Calculated properties

Within r²SCAN, monoclinic Ga$_4$AlP$_4$Sb (Cm, no. 8) is found to have a computed energy gap of 1.1 eV.

Within LDA, a (001)-oriented tetragonal lithium scandium tetrafluoride surface (I4$_1$/a, no. 88) (10.0 Å thin film) is found to have a computed energy gap of 6.0 eV.

The (100) surface of Pd4Sn (Fdd2) (9.6 Å film) was studied in HISS, where its computed energy gap equals 0.0 eV.

Within HSE06, a (010)-oriented orthorhombic ZnVO$_3$ surface (Cmcm, no. 63) (20.3 Å thin film) is found to have a computed energy gap of 3.3 eV.